DFT results

At the RPBE + transition-state theory with r²SCAN vibrations level, Al3 Ru2 (space group I4/mmm) (Al-rich by 0.2 at.%) (remark: the same calculation in r2SCAN missed its lab check on diffusion in compounds; uses lower magnetic states in which it wasn't relaxed; a lower path may exist) shows a Arrhenius activation energy at 300 °C of the net-transport (not tracer) diffusivity of Al (along c) of 3.34 eV, a log10 of the net-transport (not tracer) diffusivity of Al in cm²/s at 100 °C (along c) of -49.1, a log10 of the net-transport (not tracer) diffusivity of Al in cm²/s at 300 °C (along c) of -33.4 and a log10 of the net-transport (not tracer) diffusivity of Al in cm²/s at 400 °C (along c) of -29.0.

According to transition-state theory on optB88-vdW//r²SCAN+rVV10, the reaction CoCp2 → Co(C5H5)* + C5H5* (CoCp2 = bis(cyclopentadienyl)cobalt) at a full inhibitor layer of acetylacetone (enol) (bound by Hacac → C5H7O2* + ½ H2; 2.7 per nm²), less one molecule per cell, on bare Cu(111) surface (10 Pa gas pressure, 1.48 nm² cell) (remark: not checked against measurements; an unconfirmed saddle; the inhibitors move aside, over an unknown barrier; with estimated vibrations) has a log10 of the rate constant of the reaction from the adsorbed state in s⁻¹ (250 °C) of -4.5.

According to HISS, interstitial O2 in a-InGaZnO with In:Ga:Zn = 3:2:1 (relative to O2 gas with EF at the conduction band minimum, for a void-adjacent site whose q = 0 configuration is triplet O2 with neither O metal-bound) (remark: a learned potential made the glass; not checked against measurements, and a related check on crystals missed; without dispersion; one site in one model) has a formation energy (charge 0) of 1.40 eV, a formation energy (charge -1) of 0.50 eV and a formation energy (charge -2) of -0.36 eV.

According to transition-state theory on HSE06-D3(BJ)//r²SCAN+rVV10, the etch step Cl2(g) → Cl (on a further Si) + Cl (on a further Si), with the surface's Si-Si and Si-Si parted (the first reaction of Cl2 near the Ge-Si back bond of (*Si)GeCl3) on Si(111) with every top Si atom bearing a single H (1.15 nm² supercell) (remark: r2SCAN+rVV10 missed its lab check on barriers; another bond may react more easily; its electronic state is in doubt) has a log10 of the rate of crossing the barrier in s⁻¹ (from the gas at 1 Torr, per free site, 25 °C) of -9.7, a log10 of the rate of crossing the barrier in s⁻¹ (from the gas at 1 Torr, per free site, 250 °C) of -4.6, a log10 of the rate of crossing the barrier in s⁻¹ (from the gas at 1 Torr, per free site, 600 °C) of -1.7, a log10 of the rate constant of crossing the barrier in s⁻¹ (from the adsorbed state, 25 °C) of -4.1, a log10 of the rate constant of crossing the barrier in s⁻¹ (from the adsorbed state, 250 °C) of 2.7 and a log10 of the rate constant of crossing the barrier in s⁻¹ (from the adsorbed state, 600 °C) of 6.4.

According to CCSD(T)//ωB97X-D3(BJ), the gas-phase dissociation SnMe3F → SnMe3 + F (remark: not checked against measurements) has a bond dissociation energy at 0 K of 5.39 eV.

According to ωB97M-V//ωB97X-D3(BJ), gaseous Rh(PMe3) (name: (trimethylphosphine)rhodium) has a change in the cation's energy on relaxing from the neutral's geometry of -0.20 eV.

At the LDA on rescaled PBEsol geometries level, the surface step with line direction [011] on the (100) plane of titanium mononitride (space group Fm-3m) (1 ML step without reconstruction, from vicinal (9 -1 1) (w_terrace = 13.4 Å), 2nd most stable step-edge termination at mid-range μ in PBEsol, CN_min = 3 (Ti), ΔN_N = −0.5 per period referenced to bulk and terraces) (remark: the same calculation in r2SCAN+rVV10 missed its lab check) shows a step formation energy per period (chemical potentials midway between the pure elements' limits) of 1438 meV, a step formation energy per length (chemical potentials midway between the pure elements' limits) of 486.4 meV/Å, a step formation energy per period (Ti-rich, at pure Ti's chemical potential) of 349 meV and a step formation energy per period (N-rich, at pure N's chemical potential) of 2527 meV.

According to LDA on r²SCAN+rVV10 geometries, a free-standing ZrO2 slab (parent phase: tetragonal P42/nmc, orientation: (001), cation layers: 4) (both surfaces with 2 × (2 F in place of one O) per 26 Å² cell each, indexed to a 3.6 Å × 3.6 Å × 5.2 Å cell) (remark: not checked against measurements) has an energy of the crystal that it was cut from relative to the bulk monoclinic (P21/c) phase of 54.7 meV per cation.

According to r²SCAN+rVV10, CO2 adsorbed on 4H-SiC(0001), with one OH on each top Si atom (coverage 1.02 per nm², intact) (remark: an idealized termination) has a deformation energy of the surface of 0.03 eV, a deformation energy of the adsorbate of 0.00 eV, an interaction energy of the deformed adsorbate and surface of -0.28 eV, a nonlocal dispersion term of the adsorption energy of -0.13 eV, a zero-point energy change on adsorption of 0.02 eV and a highest harmonic wavenumber of the adsorbate of 2408 cm-1.

At the ωB97M(2)//PBE0-D3(BJ) level, the gas-phase reaction InHMe2 → InMe2 + H (remark: not checked against measurements) shows a bond dissociation enthalpy at 298 K of 298.6 kJ/mol.

At the B3LYP-D4/C-PCM level, the intermediate in the aqueous oxidation of the Si-Si bond of Si(OSiH3)2(SiH3)-SiH3 (a cluster model of silicon under its native oxide) by peracetic acid (3 further explicit waters, etchant at 1 mol/L, multistep oxidation; at this point: adduct) shows a Si-Si distance (bond to the leaving group) of 2.350 Å.

According to PBEsol ΔSCF on r²SCAN+rVV10 geometries, a surface Hf atom (bonded to 6 O, and to N of the adsorbate; 1.9 Å below the adsorbate-free surface's top heavy atom) beside intact adsorbed NF3 on (-111)-oriented monoclinic HfO2 after surface hydroxylation (2.3 × 10¹⁴ terminal and 2.3 × 10¹⁴ bridging OH groups/cm²) (surface concentration Γ = 0.76 nm⁻²) (remark: its lab check passed, but had no case like this; at best metastable, as a reacted form is lower; less sure for a transition metal in a compound) has a core-level Hf 4f7/2 binding-energy shift (relative to the substrate's own line) of 0.18 eV.

At the PBE0-D3(BJ)//ωB97X-D3(BJ) level, electron-impact ion-pair formation from gas-phase ZnF(OH) yielding ZnF⁺ and OH⁻ (remark: not checked against measurements) shows a thermochemical threshold energy at 0 K of 11.89 eV.

At the HSE06-D3//r²SCAN+rVV10 level, iPrOH adsorbed on amorphous SiO2 with 2.1 OSiMe3 and 2.1 OH per nm² (coverage 0.69 per nm², intact) (remark: not checked against measurements; distant slab atoms move, so it may depend on the cell's size; one small patch, and a learned potential made the glass; the surface is metastable, as it has a lower form) shows an adsorption energy (negative if bound) of -0.81 eV.

According to HSE06 on r²SCAN geometries, an In atom (with a share of the trapped electrons; neighbours O at 2.07, 2.11, 2.26 and 2.33 Å; nearest metal In at 3.05 Å; 2.78 Å from the defect) at interstitial H (charge -1; as a hydroxyl; nearest metals Zn at 2.4 Å, Zn at 2.5 Å, In at 2.6 Å, In at 2.6 Å and In at 2.8 Å) in amorphous In-Zn oxide (In:Zn = 1:2) (remark: such values missed their lab check, which had only other elements; a learned potential made the glass; it may ionize in a larger cell; metals trap two of the electrons, and in HSE06 such forms are almost never as stable as charge +1; includes a lasting rearrangement of the glass; the sign means little, as η is near 1) has a quadrupole coupling C_Q of ¹¹⁵In of 233 MHz and a field-gradient asymmetry η of 0.97.

According to r2SCAN, an In atom (bonded to 5 O; to 4 O without the defect; 3.60 Å from the defect) at an O vacancy (charge +2; the missing O was bonded to 4 In; nearest metals In at 2.2 Å, In at 2.3 Å, In at 2.3 Å, In at 2.7 Å and In at 3.6 Å) in amorphous-phase In2O3 (remark: not checked against measurements; a learned potential made the glass; includes a lasting rearrangement of the glass; without the cell's charged background, about 0.2 eV higher per unit of positive charge; with the core hole its sign may differ) has an initial-state In 1s binding-energy shift (relative to its element's mean in the defect-free film) of -0.15 eV and an initial-state In 1s binding-energy shift (relative to the same atom without the defect) of -0.27 eV.

At the r²SCAN-D4//PBE0-D3(BJ) level, the gas-phase reaction Si(OMe)3(OEt) → Si(OMe)2(OEt) + OMe (remark: not checked against measurements) shows a bond dissociation enthalpy at 298 K of 481.1 kJ/mol.

According to PBE0-D3(BJ), the gas-phase reaction TiCl3(OEt) → TiCl2(OEt) + Cl has a bond dissociation enthalpy at 298 K of 385.3 kJ/mol and a reaction entropy at 298 K and 1 bar of 144 J/(mol K).

At the r²SCAN-D4/SMD//B3LYP-D4 with no outer waters level, the aqueous conversion of [Mn(C6H5N3)(H2O)5]²⁺ (octahedral, sextet, ligand bound by 1 ring N, protonated at ring N) to [Mn(C6H5N3)(H2O)6]²⁺ (pentagonal bipyramidal, sextet, ligand bound by 1 ring N, protonated at ring N) (balanced by liquid water; ligand, in any protonation state: benzotriazole) (remark: not checked against measurements) shows a standard Gibbs energy change at 25 °C of 23.1 kJ/mol.

According to LAK, interstitial O in a stack of amorphous Al2O3 between TiN(001) electrodes (2.0 Å from the electrode's outer plane at interface 2, 8.6×10¹³ per cm²) (remark: one site in one model; includes a wider rearrangement of the stack; not checked against measurements) has a formation energy at the electrode's Fermi level (against O2 molecules) of -4.68 eV.

At the r2SCAN level, Ir(111) under a methylated silica monolayer that faces it with 4 methyl groups per Si8O12 cell (a proxy for a low-k dielectric) (remark: not checked against measurements; an idealized interface) shows a work of adhesion of 0.053 J/m².

At the r2SCAN level, an O atom (bonded to 1 In and 3 Zn; 2.98 Å from the defect) at an O vacancy (charge +2; the missing O was bonded to 1 In, 1 Ga and 1 Zn; nearest metals Zn at 2.3 Å, Zn at 2.8 Å, Ga at 3.0 Å, Ga at 3.0 Å and In at 3.2 Å) in amorphous InGaZnO4 (cooled at 3 K/ps) (remark: not checked against measurements; a learned potential made the glass; without the cell's charged background, about 0.2 eV higher per unit of positive charge; with the core hole its sign may differ) shows an initial-state O 1s binding-energy shift (relative to its element's mean in the defect-free film) of 0.48 eV and an initial-state O 1s binding-energy shift (relative to the same atom without the defect) of 0.25 eV.

According to LDA, lanthanum-doped wurtzite GaN (25% of cation sites) (stress-free, Ga36La12N48 SQS supercell, one configuration) (remark: the same calculation in r2SCAN+rVV10 missed its lab check) has an optical permittivity perpendicular to c of 7.10 and an optical permittivity along c of 7.14.

At the HSE06 (relaxed in HSE06) level, an O vacancy holding two H in amorphous In-Ga oxide (In:Ga = 3:1) (remark: a learned potential made the glass; not checked against measurements; only 4 of 8 sites gave a value; a larger cell would probably lower r2SCAN's barrier at most sites) shows a standard deviation over sites of the lowest single-hop barrier (charge 0, from two H on metals to H2) of 0.11 eV.